Calculated properties

Q: What does r2SCAN ΔSCF on r2SCAN+rVV10 geometries give for a surface Cu atom (bonded to 8 Cu, and to C of the adsorbate; 0.1 Å above the adsorbate-free surface's top heavy atom) beside intact adsorbed acetylacetone (enol) on Cu(100) (clean surface) (areal coverage of 0.99 per square nanometer) (remark: its lab check passed, but had no case like this)?
A: The Cu 2p3/2 core-level binding energy (CLBE, Fermi-level reference, aligned to one measured peak) is 932.82 eV, the ΔBE(Cu 2p3/2) vs. the substrate peak is 0.01 eV, the Cu 2p3/2 CLS in the initial-state approximation, relative to the substrate peak is 0.14 eV and the Cu 2p3/2 XPS shift due to final-state effects, measured from the substrate's own peak is -0.13 eV.